{"formula": "amorphous InGaZnO₄ cooled from the melt at 270 K/ps", "case": "Ga atom (bonded to 4 O; 3.09 Å from the defect) at interstitial H (charge -1; as a hydroxyl; nearest metals Zn at 2.5 Å, In at 2.7 Å, Ga at 2.9 Å, In at 3.0 Å and In at 3.0 Å)", "xc": "DFT-r2SCAN", "remark": "not checked against measurements; a learned potential made the glass; it may ionize in a larger cell; metals trap two of the electrons, and in HSE06 such forms are almost never as stable as charge +1; without the cell's charged background, about 0.2 eV higher per unit of positive charge; with the core hole its sign may differ", "initial-state Ga 1s binding-energy shift (relative to its element's mean in the defect-free film) [eV]": 0.28, "initial-state Ga 1s binding-energy shift (relative to the same atom without the defect) [eV]": 0.08}